Br$_2$NdO$_2$Sm (Pmma, no. 51) was studied in r2SCANh, where its volume equals 21.9 Å³ per atom.